Calculated properties

[PET-OMat-S (machine-learned potential)] WSeTe, sheet (remark: without LO-TO splitting): highest Γ-point phonon frequency = 276 cm-1